{"compound": "hexagonal BaFe2Al9", "space_group": "P6/mmm", "method": "PET-MAD-S 1.6 (machine-learned potential)", "V/N [Å^3/atom]": 18.0}
{"compound": "tetragonal Pb2ZrTiO6", "space_group": "I4mm", "method": "DFT-PBEsol", "a [Å]": 5.669, "lattice parameter c [Å]": 8.296, "D_calc [g cm⁻³]": 8.090, "mean nearest-neighbour (NN) spacing [Å]": 2.051}
{"compound": "MgTl2As2", "space_group": "R-3m", "method": "PBEsol+D3(BJ)", "V/N [Å^3/atom]": 24.8}
{"compound": "hexagonal delafossite ScCuO2", "system": "(10-10)-plane biaxial strain: +2.4%, cell clamped out of plane", "method": "rigid-ion Morse (force field)", "remark": "without LO-TO splitting", "top zone-centre optical mode [cm^-1]": 748}
{"compound": "monoclinic Rb2PbGeO4", "space_group": "C2", "method": "DFT-r2SCAN", "ΔEf [eV atom⁻¹]": -1.63}
{"compound": "Ni3Si5Sb", "space_group": "P3m1", "method": "DFT (LDA)", "remark": "doubtful: it includes the strain energy of another functional's geometry", "ΔEf [eV atom⁻¹]": -0.35}
{"compound": "LiMn4Ni3O12", "space_group": "R-3", "method": "DFT-r2SCAN", "net magnetic moment μ [μ_B/atom]": 0.85}
{"compound": "tetragonal HfZrO4", "space_group": "I-4m2", "method": "DFT-r2SCAN", "a [Å]": 4.003, "lattice parameter c [Å]": 10.62, "D_calc [g cm⁻³]": 6.512, "mean nearest-neighbour (NN) spacing [Å]": 2.066, "shortest Hf–neighbor distance in the first coordination shell [Å]": 2.062, "longest Hf–X distance (X = first-shell neighbor) [Å]": 2.128}
{"compound": "Ca2YCP", "space_group": "P4/mmm", "method": "DFT-PBEsol", "density of electronic states g(E) within roughly 0.2 eV on either side of the Fermi level [states/eV per atom]": 0.166}
{"compound": "hexagonal GeO2", "method": "DFT-PBE", "energy difference ΔE with respect to the C2/c phase [meV/atom]": -53.65}
{"compound": "rhombohedral MoTi2Cr2N5", "space_group": "R3m", "method": "DFT-PBE", "ΔEf [eV atom⁻¹]": -0.91}
{"compound": "GaAl3P4", "space_group": "Cc", "method": "DFT-r2SCAN", "remark": "doubtful", "effective mass of electrons [m_0]": 0.34}
{"compound": "rhombohedral La2TiBiO6", "space_group": "R3", "system": "under an applied pressure of 2 GPa", "method": "DFT-HSE06", "net magnetic moment μ [μ_B/atom]": 0.10}
{"compound": "rhombohedral CdCl2", "space_group": "R-3m", "method": "revPBE+D3(BJ)", "remark": "doubtful", "hole eff. mass (directional harmonic avg.) [m_0]": 1.236}
{"compound": "CaF2-type CoSi2", "method": "DFT-r2SCAN", "density of electronic states g(E) within roughly 0.2 eV on either side of the Fermi level [states/eV per atom]": 0.329, "average band velocity magnitude at EF [10⁵ m/s]": 7.811}
{"compound": "tetragonal Ge2SSe", "space_group": "P4/mmm", "method": "PET-OMAD-S (machine-learned potential)", "G_Hill [GPa]": 34.93, "Young's modulus (Voigt–Reuss–Hill average) [GPa]": 88.88, "elastic constant C11 [GPa]": 110.5, "elastic constant C12 [GPa]": 72.09, "elastic constant C13 [GPa]": 12.56, "elastic constant C33 [GPa]": 169.9}
{"compound": "413 MAX phase Ti4AlN3", "system": "uniaxial [11-20] strain of +1.2%", "method": "GFN1-xTB (tight binding)", "strain energy Es [meV/atom]": 1.145, "stress along the uniaxial loading direction (positive for tension) [GPa]": 2.921}
{"compound": "tetragonal BaMnPBi", "space_group": "I4/mmm", "method": "DFT-PBE", "net magnetic moment μ [μ_B/atom]": 0.00}
{"compound": "tetragonal Na4BaN2", "space_group": "I4_1/amd", "system": "under an applied pressure of 4 GPa", "method": "PW91", "calculated Eg [eV]": 0.00}
{"compound": "GeSSe", "system": "two-dimensional (2D) nanosheet, uniaxially strained in-plane by +1.2%, normal to a shortest lattice vector", "method": "DFT-r2SCAN", "remark": "doubtful", "conduction band minimum below the vacuum level [eV]": 5.62}
{"compound": "rhombohedral NbSSe", "space_group": "R3m", "method": "DFT-PBE", "density of electronic states g(E) within roughly 0.2 eV on either side of the Fermi level [states/eV per atom]": 0.887, "average band velocity magnitude at EF [10⁵ m/s]": 2.310}
{"compound": "orthorhombic Pb2ZrSnO6", "space_group": "Amm2", "system": "(001) in-plane biaxial strain of -2%", "method": "DFT-PBEsol", "calculated lowest direct band-gap energy E_dir [eV]": 2.280}
{"compound": "monoclinic RuCoSn2", "space_group": "P2_1", "method": "SevenNet-0 (machine-learned potential)", "ΔEf [eV atom⁻¹]": -0.03}
{"compound": "rhombohedral TaMoCSi", "space_group": "R3m", "method": "SCAN", "remark": "doubtful: it includes the strain energy of another functional's geometry", "ΔEf [eV atom⁻¹]": -0.17}
{"compound": "orthorhombic VNbSe4", "space_group": "Cmmm", "system": "(001) in-plane biaxial strain of -2%", "method": "DFT-PBEsol", "net magnetic moment μ [μ_B/atom]": 0.08}
{"compound": "Pt3In5Al", "space_group": "P3m1", "method": "MACE-MPA-0 (machine-learned potential)", "bulk elastic modulus [GPa]": 85}
{"compound": "rhombohedral SmY2Fe2Co7", "space_group": "R-3m", "method": "DFT-PBE", "a [Å]": 5.109, "lattice parameter c [Å]": 23.70}
{"compound": "orthorhombic Sr3Mn2O5", "space_group": "Immm", "method": "PBE+U", "largest single-site spin moment (m_max) [μB]": 4.290}
{"compound": "monoclinic CdZnW2O8", "space_group": "P2", "method": "PBE0", "calculated lowest direct band-gap energy E_dir [eV]": 5.067}
{"compound": "monoclinic SrZrCo4As4", "space_group": "C2/m", "system": "FM state", "method": "DFT-PBE", "calculated Eg [eV]": 0.00}
{"compound": "orthorhombic CaSbCl", "space_group": "Fmmm", "system": "in the CaSbBr lattice", "method": "DFT (LDA)", "density of electronic states g(E) within roughly 0.2 eV on either side of the Fermi level [states/eV per atom]": 0.168}
{"compound": "orthorhombic Ti2NbCN2", "space_group": "Imm2", "method": "PET-MAD-S 1.6 (machine-learned potential)", "bulk elastic modulus [GPa]": 259}